gaseous IrCp(SMe2), name: (cyclopentadienyl)(dimethyl sulfide)iridium
functional: ωB97M-V//ωB97X-D3(BJ)
remark: a ground state's spin is unsure
change in the cation's energy on relaxing from the neutral's geometry: -0.43 eV
change in the anion's energy on relaxing from the neutral's geometry: -0.53 eV

vacancy-compensated Y-doped Pca2₁ HfO2, Y on 6.25% of cation sites and vacancies on 1.56% of O sites, (111)-oriented film, ε = +1% (biaxial), one Hf30Y2O63 special quasirandom structure, monodomain, x1 along the long cell axis, x3 along P referenced to fluorite
functional: r²SCAN
remark: not checked against measurements
elastic constant C44: 87 GPa
elastic constant C55: 70 GPa
elastic constant C66: 112 GPa

4H-SiC(0001), with one H on each top Si atom, after adsorbing 2.0 O per nm², removal of one surface atom as Si(g), simulation cell with a 0.98 nm² cross-section parallel to the surface
functional: rev-vdW-DF2//r2SCAN+rVV10
remark: not checked against measurements; a rebuilt layer, which a real surface needn't reach; an upper bound; on the hexagonally stacked one of this polytype's two terraces
removal energy (at the easiest site found, with any ligands taken from the surface): 11.34 eV

ZrF4 in amorphous form, reaction Zr* + 4 F* + 2 Al(CH3)3(g) → Zr vacancy + ZrF2(CH3)2(g) + 2 AlF(CH3)2(g) at a top Zr atom (originally bonded to 6 F), simulation cell with a 1.39 nm² cross-section parallel to the surface
functional: rev-vdW-DF2//r2SCAN+rVV10
remark: r2SCAN+rVV10 missed its lab check on which materials etch; one site of one small amorphous model
overall reaction energy per atom removed: 2.96 eV

gaseous ReO2, name: rhenium dioxide
functional: ωB97M-V//ωB97X-D3(BJ)
Re 6s share of the extra electron's orbital in the relaxed anion: 58 %
Re 5d share of the extra electron's orbital in the relaxed anion: 36 %
root-mean-square radius of the extra electron's orbital in the relaxed anion: 1.7 Å

bare C54-TiSi2(001), C atom (in C3H9Si; bonded to 3 H and Si, and to Ti of the surface) of reacted SiHMe3 (split into C3H9Si (on Si and Ti) and H (on Si and Ti)), coverage 0.64 per nm²
functional: PBEsol ΔSCF on r2SCAN+rVV10 geometries
remark: not checked against measurements; the thin slab distorts; the surface is metastable, as it has a lower form; other products may be lower
core-level C 1s binding-energy shift (relative to C bonded to 3 H and Si in gaseous SiHMe3, after adding the adsorbate-free surface's work function): -1.55 eV

(110) surface of niobium carrying 3.3 Cl per nm² on the terrace, etch step *NbO + *Cl → NbOCl(g) (the Nb is an adatom, and takes Cl from the terrace), simulation cell with a 1.23 nm² cross-section parallel to the surface
functional: rev-vdW-DF2//r2SCAN+rVV10
remark: not checked against measurements
reverse barrier (from the adsorbed products): 0.23 eV

molybdenum–tellurium neutral-atom pair in isolation, lowest-energy state found, separate α and β spatial orbitals
functional: scalar-relativistic r2SCAN
expectation value of S² (0.8 Å apart): 0.00
expectation value of S² (0.9 Å apart): 0.00
expectation value of S² (1 Å apart): 2.01
expectation value of S² (1.1 Å apart): 2.01
expectation value of S² (1.2 Å apart): 0.00
expectation value of S² (1.3 Å apart): 0.00

zinc blende AlN with B on 16.7% of the cation sites, stress-free, one quasi-random Al40B8N48 cell
functional: r²SCAN
remark: not checked against measurements
energy relative to the wurtzite phase: 40.7 meV per formula unit

AlCl3 adsorbed on a bare RuO2(110) slab, molecular adsorption, coverage 0.85 nm⁻²
functional: rev-vdW-DF2
remark: the same calculation in r2SCAN+rVV10 missed its lab check
adsorption energy (against half a free Al2Cl6 molecule): -2.34 eV

cubic STO, Mo interstitial defect (Mo_i)
functional: r²SCAN
remark: the spin is unsure; a lower state may be missing
unpaired electrons (charge +6): 0.0
unpaired electrons (charge +5): 1
unpaired electrons (charge +2): 4
unpaired electrons (charge +1): 3
local moment on the Mo atom (charge +5, in its PAW sphere): 0.70 μB
local moment on the Mo atom (charge +2, in its PAW sphere): 2.86 μB

nickel disilicide (NiSi2) (Fm-3m, #225), freestanding 0.47-nm-diameter nanowire oriented along the [110] direction, wire stoichiometry Ni2Si3, 5 atoms in the 1D unit cell
functional: RPBE on rescaled r2SCAN geometries
remark: this method missed its lab check on elements' work functions
work function: 4.46 eV

amorphous Si4O5N2 network, reaction Si-O + HF → Si-F + H-O of one molecule with one Si-O bond, one site picked for a low-lying TS, d(Si–O) = 1.64 Å, ∠Si–O–Si = 94°, attacked Si bound to 3 O + 1 N, leaving O to 2 Si
functional: rev-vdW-DF2 on r2SCAN+rVV10 geometries
remark: not checked against measurements; a learned potential made the glass
energy of the molecule beside the bond before it reacts (relative to the free gas and the empty glass): -0.46 eV

amorphous InGaZnO_x (In/Ga/Zn molar ratio 1/4/1), H atom (neighbours Zn at 1.77 Å (which has 5 O); nearest O at 2.33 and 2.33 Å; H at 2.25 Å) with the most spin in its sphere at an O vacancy holding two H (charge +1; as two H on metals; the missing O was bonded to 3 Ga and 1 Zn; nearest metals Ga at 1.8 Å, Ga at 2.0 Å, Ga at 2.4 Å, Zn at 2.5 Å and Ga at 3.5 Å)
functional: r²SCAN
remark: a learned potential made the glass; the structure isn't a minimum in HSE06; this form is never the stable one in HSE06
net s spin on the atom (in its PAW sphere): 0.277 electrons

HF-covered hydroxylated α-Al2O3(0001) (bridging OH 15.3 nm⁻², HF 2.9 nm⁻²), simulation cell with a 1.37 nm² cross-section parallel to the surface
functional: r2SCAN+rVV10
remark: a rebuilt layer, which a real surface needn't reach
shift of the vacuum level from the unmodified surface (against the potential deep in the slab): 0.90 eV

monoclinic (P21/c) ZrO2 with Sb on 6.25% of the cation sites and compensating vacancies on 1.56% of the O sites, stress-free, one quasi-random Zr30Sb2O63 cell
functional: r2SCAN+rVV10
effective coordination number of Sb: 4.6
mean bond length of Sb: 2.147 Å
effective coordination number of Zr: 6.7
mean bond length of Zr: 2.142 Å
effective coordination number of O: 3.4
mean bond length of O: 2.143 Å